Within rev-vdW-DF2, HfZrMoS6 [P-31m] is found to have an electronic DOS in a window of about ±0.4 eV centered on the Fermi energy of 0.414 states/eV per atom and a configurational energy (P312 ordering taken as zero) of -16.98 meV/atom.
trirutile-type Ta2NiO6 was studied in PBE0, where its theoretical E_gap equals 5.03 eV.
Within r²SCAN, Sn2Ge3Se2Te3 [Imm2] (+1.5% uniaxial strain along [001]) is found to have an atomic volume of 28.5 Å³ per atom.
Within GGA-PBEsol, rhombohedral CdLaSbS [R-3m] is found to have a hole conductivity effective mass (directional harmonic mean) of 0.412 m_0.
trigonal intermetallic La6ZrNbBi10 [P-31m] was studied in PET-OMAD-S (machine-learned potential), where its frequency of the lowest Γ-point optical mode (negative values denote imaginary frequencies) equals 37.21 cm-1.
monoclinic CuSeO3 [P21/m] was studied in GGA-PBEsol, where its ΔH_f equals -0.55 eV/atom. In experiments on CuSeO3 (orthorhombic, Pbca), the formation enthalpy is -0.8944 eV/atom (298 K).
Within TM, trigonal Cd4STe3 [P3m1] is found to have an atomic volume of 32.0 Å³ per atom.
Within MACE-MPA-0 (machine-learned potential), orthorhombic intermetallic MnPt4Cd3 [Pmmm] (remark: without LO-TO splitting) is found to have a highest phonon wavenumber at q = 0 (without LO–TO splitting) of 200 cm-1.
Within MS1, MgTiN2 [I-42d] is found to have a ΔH_f of -1.29 eV/atom.
Within r²SCAN, tetragonal intermetallic Ni2Al3 [I4/mmm] is found to have an atomic volume of 12.5 Å³ per atom.
Ni2Ge3Si [Aem2] (at 4.5 GPa) was studied in r²SCAN, where its first-shell Ge bond distance (max.) equals 3.096 angstrom and its relative change in volume ΔV/V_0 equals -3.177 %.
Within EAM (force field), tetragonal intermetallic Ti4MoCu3 [P4/mmm] (ε_[100] = -0.8%, uniaxial) is found to have an elastic strain energy of 0.199 meV/atom and a uniaxial normal stress (compression negative) of -0.531 GPa.